* gaseous trimethylaluminium (AlMe3), C atom (bonded to 3 H and Al; one of 3 alike), free molecule: HSE06 ΔSCF on r²SCAN+rVV10 geometries (remark: its lab check passed, but lacked some of these elements) C 1s CEBE (vs. vacuum, calibrated to one measured line) 289.48 eV, C 1s BE shift from C with 4 bonded H neighbors in CH$_{4}$ vapor -1.36 eV
* zinc blende gallium arsenide, (H$_\text{i}$–V$_\text{Ga}$) defect complex, charge -1, spin 1/2, about Cs symmetry, nucleus: As with 3 Ga at 2.43 to 2.46 Å, with the most spin, mean of 2 alike: DD-PBE0 on HSE06 geometries (remark: probably depends on the cell's size; the isotropic part lacks core polarization) ⁷⁵As isotropic hfcc 250 MHz, b(⁷⁵As) (anisotropic hf term, A∥ = a + 2b) 70.9 MHz
* (0001)-oriented α-Al$_{2}$O$_{3}$ with a hydroxylated surface, 15.3 bridge-bonded OH per nm², reaction O-H* + HfCl4 → O-HfCl3* + HCl (first ligand exchange), lateral cell area of 1.37 nm²: r²SCAN+rVV10 (remark: not checked against measurements) adsorption energy before reaction (negative if bound) -2.66 eV, overall reaction energy at the best site found, separated reactants to separated products -1.88 eV
* planar-constrained hexagonal h-GaN with 33.3% of the cations replaced by Zn and 16.7% by Nb, zero stress, one Ga$_{24}$Zn$_{16}$Nb$_{8}$N$_{48}$ special quasirandom structure (SQS): r²SCAN+rVV10 (remark: not checked against measurements) cell length a 3.377 angstrom, unit-cell parameter c 4.690 angstrom
* reactant-side complex (gas-phase ligand exchange, AlH(CH$_{3}$)$_{2}$ + SiH$_{2}$I$_{2}$ → Al(CH$_{3}$)$_{2}$I + SiH$_{3}$I), singlet state: ωB97X-D3(BJ) Si–H distance (bond formed in the reaction) 2.57 angstrom, MBO(Si–H) for the bond formed during the reaction 0.10
* the gas-phase ion-pair formation e⁻ + FeCpH(CO) → FeCp(CO)⁺ + H⁻ + e⁻: r²SCAN-D4//ωB97X-D3(BJ) (remark: not checked against measurements; a ground state's spin is unsure) minimum energy thermochemically required for the reaction at 0 K 9.12 eV
* Σ27 (115)[1-10] symmetric tilt grain boundary in rock-salt TiN: r²SCAN (remark: not checked against measurements) W$_{sep}$ (to plain, relaxed crystal faces) 1.94 J/m^2, W$_{sep}$ (perfect crystal, cleaved on the boundary planes) 4.43 J/m^2
* Dy-substituted anatase TiO$_{2}$ with 2 Dy on the Ti sublattice and 1 vacancy on the O sublattice per 8 f.u., lowest in energy of the arrangements tried, relaxed to σ$_{ij}$ = 0, P1 space group, ideal anatase frame with a ≤ b, one domain, fixed-strain response at 0 K: PBEsol (remark: the same calculation in r2SCAN+rVV10 missed its lab check; the anatase cell is probably only metastable; the anatase cell is partly reconstructed) smallest principal static dielectric constant ε$_{s}$,min 16.7, intermediate principal static dielectric constant 21.0, maximum static dielectric eigenvalue ε$_{max}$ 27.5